Computed values

appearance of Mo⁺ from gas-phase MoH under electron impact (co-products: H + 2 e⁻)
functional: B2GP-PLYP-D3(BJ)//ωB97X-D3(BJ)
remark: not checked against measurements
minimum energy thermochemically required for the reaction at 0 K: 9.29 eV

gaseous C2H3Cl⁺, doublet, cation of: chloroethylene
functional: ωB97X-D3(BJ)
zero-point energy: 1.151 eV
lowest harmonic frequency: 394 cm^-1
highest harmonic frequency: 3283 cm^-1

oxygen-deficient Mg-doped rutile TiO₂ (1 Ti-site Mg and 1 O vacancy in 8 f.u.), lowest-energy config. found, (110) film, ε_biaxial = 0%, SG Cm
functional: PBEsol
remark: not checked against measurements; for one orientation of the dopants
calculated energy gap: 2.21 eV

AlN(0001) with its top Al layer fully capped by OH and H₂O in a 3:1 ratio, surface O atom (bonded to 2 H and Al; donating an H bond to Cl, donating an H bond to O; 0.1 Å below the adsorbate-free surface's top heavy atom) beside reacted HfCl4 (split into Cl3Hf (on O) and Cl (with no bond to the surface)), coverage = 1.00/nm2
functional: PBEsol ΔSCF on r2SCAN+rVV10 geometries
remark: its lab check passed, but had no case like this; the slab has an unscreened polarization field; the surface is metastable, as it has a lower form; the slab's own field lowers the top's lines by roughly 0.55 eV against the substrate's; other products may be lower
O 1s XPS binding energy referred to the vacuum level of the surface before adsorption and calibrated to a single measured peak: 537.04 eV

a-SiO₂ with a surface Si-CH₃ concentration of 4.1 × 10¹⁴ cm⁻², etch step (*O)2Si(CH3)2 + HF(g) + H2O(g) → (*O)SiF(CH3)2 + *OH + H2O(g) (HF breaking the Si-O back bond, with H2O as the proton's relay), central Si with r(Si–O) = 1.64, 1.65 Å and r(Si–C) = 1.84, 1.85 Å before reaction, scissile bond 1.65 Å, A_cell = 1.45 nm²
functional: RPBE//r2SCAN+rVV10
remark: r2SCAN+rVV10 missed its lab check on barriers; a lower adsorbed state, with the proton already passed, may exist; may include the release of crowding strain; one patch of a glass that a learned potential made; one site of one small amorphous model
activation energy Ea with respect to the adsorbed reactant state: 1.52 eV

isolated neutral He–Al diatomic system, lowest-energy spin-unrestricted solution found
functional: scalar-relativistic r2SCAN
expectation value of the S² operator with the atoms 0.25 Å apart: 3.75
expectation value of the S² operator with the atoms 0.3 Å apart: 3.75
expectation value of the S² operator with the atoms 0.35 Å apart: 3.75
expectation value of the S² operator with the atoms 0.4 Å apart: 3.75
expectation value of the S² operator with the atoms 0.45 Å apart: 0.77
expectation value of the S² operator with the atoms 0.5 Å apart: 0.77

Ir (space group Fm-3m), free-standing 0.81 nm diameter [111] nanowire, 24 atoms per repeat
functional: PBEsol on rescaled r2SCAN geometries
remark: functionals differ widely on its moments
maximum atomic magnetic moment: 0.00 μB

amorphous Al₂O₃ surface with an OH density of 7.2 nm⁻², Mo(CO)6 adsorbed on a full inhibitor layer of (dimethylamino)trimethylsilane (bound by SiMe3(NMe2) + H* → SiC3H9* + C2H7N; 2.7 per nm²), less one molecule per cell,, lateral cell area: 1.11 nm²
functional: ωB97M-V//r2SCAN+rVV10
remark: not checked against measurements; one patch of a glass that a learned potential made; the slab has a lower form
adsorption energy for molecular (undissociated) adsorption, negative if favourable: -0.75 eV

amorphous Ga2O3, O atom (bonded to 3 Ga; 2.90 Å from the defect) at an O vacancy (charge 0; the missing O was bonded to 4 Ga; nearest metals Ga at 1.4 Å, Ga at 2.0 Å, Ga at 2.1 Å, Ga at 2.2 Å and Ga at 3.4 Å)
functional: HSE06 on r2SCAN geometries
remark: such values missed their lab check; a learned potential made the glass
C_Q(¹⁷O): 5.01 MHz

Rh on Pd's site in free-standing monolayer PdSe2 (pentagonal)
functional: HSE06
favored charge state with the Fermi energy at the gap centre: 0.00 e
q_max (stable charge states): 0.00 e
most negative stable charge state: -1 e

gaseous TiClBr2, name: dibromochlorotitanium
functional: ωB97M-V//ωB97X-D3(BJ)
E(cation//cation) − E(cation//neutral): -0.27 eV
ΔE_relax (anion, neutral geometry → anion geometry): -0.43 eV

N on O's site in amorphous In-Zn oxide (In:Zn = 1:5), at an O site originally bonded to Zn at 1.96 Å, Zn at 1.98 Å, Zn at 2.00 Å, In at 2.23 Å
functional: HSE06
remark: a learned potential made the glass; not checked against measurements, and a related check on crystals missed; a single hole may be bound too weakly; one site in one model
(0/+1) thermodynamic transition level below the conduction band edge: 0.93 eV
(-1/0) thermodynamic transition level below the conduction band edge: 0.57 eV
(0/+1) thermodynamic transition level above the valence band edge: 1.03 eV
(-1/0) thermodynamic transition level above the valence band edge: 1.38 eV

cubic diamond (carbon), Hf diffusing interstitially, path: the lowest for long-range travel, charge 0
functional: r2SCAN
activation barrier for hopping: 3.39 eV

amorphous Si₃N₄, surface groups: 4.3 NH₂/nm² + 4.3 NH/nm², dichlorobis(cyclopentadienyl)hafnium adsorbed on a full inhibitor layer of acetylacetone (enol) (bound by Hacac + NH2* → C5H7O2* + NH3; 3.4 per nm²), 1.16 nm² surface unit cell, gas-phase pressure of 10 Pa
functional: transition-state theory on HSE06-D3(BJ)//r2SCAN+rVV10
remark: not checked against measurements; one patch of a glass that a learned potential made; the slab has a lower form; with estimated vibrations
log10 of the fractional coverage of physisorbed or chemisorbed intact molecules in equilibrium with the gas at 250 °C, not counting reactions: -6.8

wurtzite gallium nitride (space group P6₃mc, no. 186), Ga-vacancy-assisted migration of Ga-site Fe, path: the lowest for long-range travel within one plane, charge -3
functional: HSE06
remark: a rival form or path lies close; the supercell may bias an open shell's anisotropy; not checked against measurements
dE_m/dε for in-plane biaxial strain, (001) plane (ε > 0 in tension): 108 meV/%
lower limit over orientations of the slope of hopping barrier versus tensile strain, uniaxial loading along [100]: -10 meV/%
highest change in migration barrier per unit tensile strain over all orientations, uniaxial stress along [100]: 131 meV/%

4H-SiC(0001) with a monolayer of H (one on each outermost Si atom), etch step (*C)3SiH + HCl(g) → (*C)3SiCl + H2(g) (HCl replacing H), periodic slab with a lateral area of 0.98 nm²
functional: HSE06-D3(BJ)//r2SCAN+rVV10
remark: on the hexagonally stacked one of this polytype's two terraces
calculated gap between the highest occupied and lowest unoccupied levels of the thin slab before reaction, including surface states: 3.44 eV
HOMO level of the slab before the etch step (E_vac = 0): -6.51 eV
slab LUMO energy vs. vacuum before the reaction step: -3.07 eV
calculated energy gap Eg of the thin slab with its surface states at the transition state: 3.36 eV
calculated thin-slab band gap including surface states after the reaction step and removal of any gaseous product: 3.42 eV
position of the slab's highest occupied electronic level after the step and loss of any gaseous product (vacuum level set to zero): -6.67 eV

bare monoclinic HfO2(001), ordered monolayer of the thiol C10H5F17S (R-SH → RS* + H*, R = 1H,1H,2H,2H-perfluorodecyl, H* on a surface anion)
functional: r2SCAN+rVV10 on rev-vdW-DF2 geometries
remark: this kind of calculation missed its lab check
SAM packing density with the lowest energy per adsorbate (1.9 vs 2.53 vs 3.79): 1.90 molecules/nm²

atomic P adsorbate on the Si-terminated PtSi(011) slab (axis setting b < a < c)
functional: rev-vdW-DF2
net Bader charge of the adsorbate: -0.40 e
ΔΦ_ads at an area of 1.58 nm² per adsorbate: 0.01 eV
top harmonic vibrational frequency of the adsorbed species: 347 cm^-1

ClF3 adsorbed on bare Co(0001), coverage 1.19 per nm², reacted: split into Cl (on Co) and 3 × F (on Co), 3 Cl-F bonds opened
functional: r2SCAN+rVV10
Bader charge of the adsorbate, summed over its original atoms: -2.65 e
change in work function on adsorption (ΔΦ): 0.34 eV
adsorbate spin magnetic moment from Hirshfeld partitioning (absolute value): 0.43 μB

gas-phase ion-pair formation e⁻ + SiMe(OMe)2 → SiMe(OMe)⁺ + OCH3⁻ + e⁻
functional: ωB97M-V//ωB97X-D3(BJ)
remark: not checked against measurements
minimum energy thermochemically required for the reaction at 0 K: 9.60 eV

calcium-doped Hf₀.₅Zr₀.₅O₂, antipolar orthorhombic phase (Pbca), 3.12% of cation sites doped, 1.56% of oxygen sites vacant as compensation, lattice-matched to the polar phase's (111) plane under +3% biaxial strain, own minimum-energy orientation, cation disorder from a single Zr₁₆Hf₁₅CaO₆₃ SQS
functional: LDA
remark: not checked against measurements
energy relative to the polar o-phase (Pca2_1) film: 2.9 meV per formula unit

clean GaAs(111)B-2×2, neutral Sb atom on As's site, 1.66 nm² cell
functional: r2SCAN+rVV10
remark: this method missed its lab check
segregation energy from the fifth atomic layer to an adatom's place (negative if favourable): -0.64 eV
segregation energy from the fifth atomic layer to the top atomic layer (a site that bears an adatom) (negative if favourable): -0.17 eV
segregation energy from the fifth atomic layer to the top atomic layer (a threefold site) (negative if favourable): -0.27 eV
energy change on moving the solute from the fifth to the third atomic layer (negative if favourable): -0.04 eV

Si(100)-(2×1), with one H on each dimer atom, then modified (H replaced by F: 0.8 per nm²), recoil ejection of SiF from the surface, kick along the outward normal to the group SiF as a whole, which has 3 Si-Si bonds to the surface and whose Si lies 1.51 Å below the highest atom, 1.18 nm² cell at 0 K
functional: HSE06 on r2SCAN geometries
remark: the same calculation in r2SCAN missed its lab check on differences between elements' cohesive energies
energy to remove a neutral SiF fragment to infinity without any relaxation: 6.47 eV

a-In–Ga–Zn–O with cation ratio In:Ga:Zn = 5:1:6, O atom (bonded to 3 Zn; 2.78 Å from the defect) at an O vacancy (charge 0; the missing O was bonded to 2 In and 2 Zn; nearest metals In at 1.6 Å, Zn at 1.8 Å, Zn at 2.1 Å, In at 2.3 Å and Ga at 3.7 Å)
functional: HSE06 on r2SCAN geometries
remark: such values missed their lab check; a learned potential made the glass; the sign means little, as η is near 1
C_Q(¹⁷O): -3.05 MHz

clean Ru(0001), reaction Ru(chd)(CO)3 → C9H7O3Ru* + H* (by C-H scission; Ru(chd)(CO)3 = tricarbonyl(1,3-cyclohexadiene)ruthenium) at a full inhibitor layer of bis(dimethylamino)dimethylsilane (bound by SiMe2(NMe2)2 → SiC6H17N2* + ½ H2; 1.9 per nm²), 1.57 nm² surface unit cell, gas-phase pressure of 10 Pa
functional: transition-state theory on optB88-vdW//r2SCAN+rVV10
remark: not checked against measurements; an unconfirmed saddle; no path to this product was searched; the inhibitors move aside, over an unknown barrier; with estimated vibrations
log10 of the rate constant of the reverse reaction in s⁻¹ at 250 °C: -10.9

short-circuited Pt(110)/Hf₀.₅Zr₀.₅O₂(001)/Pt(110) capacitor with a polar Pca2_1 film, abrupt monodomain MFM stack, ordered alloy of 8 cation layers, fcc Pt strained to the ferroelectric's lattice, P with respect to cubic fluorite, layers numbered from tail to head of P
functional: r2SCAN+rVV10
remark: not checked against measurements; the electrode is strained by up to 5.7%; an electrode reconstructed
out-of-plane polar displacement of cations relative to anions in cation layer 2: 0.32 Å
out-of-plane polar displacement of cations relative to anions in cation layer 3: 0.33 Å
out-of-plane polar displacement of cations relative to anions in cation layer 4: 0.33 Å
out-of-plane polar displacement of cations relative to anions in cation layer 5: 0.33 Å
out-of-plane polar displacement of cations relative to anions in cation layer 6: 0.34 Å
out-of-plane polar displacement of cations relative to anions in cation layer 7: 0.36 Å

an SnS-type monolayer of SnTe, at +4% biaxial strain, relaxed from a polar start
functional: r2SCAN+rVV10
remark: not checked against measurements
valence band maximum relative to the vacuum above (at 0.76 of the way from Γ to X): -4.758 eV
conduction band minimum relative to the vacuum above (at 0.80 of the way from Γ to X): -3.541 eV

hafnium (Hf) (space group P6₃/mmc, no. 194), dissolved W
functional: optB86b-vdW on r2SCAN geometries
remark: the same calculation in r2SCAN missed its lab check on differences between solutes
equilibrium vacancy-mechanism diffusion activation energy Q, measured from its lowest-energy site: 3.02 eV

bulk solid phase of Y₂O₃ (space group Ia-3), etch reaction 1/2 Y2O3(s) + 3 Hacac(g) → Y(acac)3(g) + 1.5 H2O(g)
functional: ωB97M-V//r2SCAN+rVV10
remark: only r2SCAN+rVV10 has a lab check's verdict
overall reaction energy per removed atom: -0.39 eV

pseudomorphic Co on monolayer h-BN
functional: r2SCAN+rVV10
equibiaxial mismatch strain εxx = εyy relative to the film's own hcp (0001) (tensile > 0): 1.4 %

amorphous InGaZnO₄, O atom (bonded to 4 Zn at 1.89 to 2.00 Å), defect-free, melt-quenched sample 1
functional: HSE06 on r2SCAN geometries
remark: such values missed their lab check; a learned potential made the glass
C_Q(¹⁷O): -2.45 MHz

amorphous ternary oxide containing indium and gallium in a mole ratio of 2 to 1, In atom (bonded to 6 O; 3.95 Å from the defect) at an O vacancy holding one H (charge -1; as H on metal; the missing O was bonded to 2 In and 1 Ga; nearest metals In at 1.4 Å, In at 1.9 Å, Ga at 2.2 Å, In at 3.4 Å and In at 3.4 Å)
functional: r2SCAN
remark: not checked against measurements; a learned potential made the glass; metals trap two of the electrons, and in HSE06 such forms are almost never as stable as charge +1; without the cell's charged background, about 0.2 eV higher per unit of positive charge; with the core hole its sign may differ
In 1s binding energy shift in the initial-state approximation, relative to the In mean in the pristine film: -0.43 eV
initial-state ΔBE(In 1s) vs. the same atom without the defect: -0.04 eV